an isolated slab with 6 metal-atom layers built from bulk P21/c HfO2 in the (011) orientation (zero adsorbate coverage) was studied in one-shot HSE06 on r2SCAN+rVV10 orbitals and geometries (remark: not checked against measurements; the k-mesh can miss a band edge), where its electron affinity (from the bulk band edge, mean of both faces) equals 1.34 eV.